[r2SCAN+rVV10] BaMgBiSb in I4/mmm: elastic shear modulus = 27.2 GPa, modulus of elasticity = 65.5 GPa, lateral contraction ratio ν = 0.20, density ρ = 6.18 g/cc, incompressibility K = 36.0 GPa, universal anisotropy index (5G_V/GR + KV/KR − 6) = 0.27